HISS predicts that an N vacancy near the interface of Si3N4 on Si(111) (4.5 Å into the amorphous Si3N4 from interface 1, at a site bonded to 3 Si) (remark: one site in one model; shallow levels aren't counted) has a stable charge state at the Si VBM of 1 e and an equilibrium defect charge for the Fermi level at E_C of Si of -1 e.